Na3Ca3IO8 (space group R-3m) / r²SCAN / valence-band hole effective mass within the ab plane: 2.7 mₑ / hole effective mass along c: 20 mₑ
monoclinic Ba₂CdO₂Br₂ (space group C2/m) / r²SCAN+rVV10 / effective mass of holes at 8° to the a-axis: 3.9 mₑ / hole effective mass along b: 4.0 mₑ / hole effective mass at 8° from the c* axis: 11 mₑ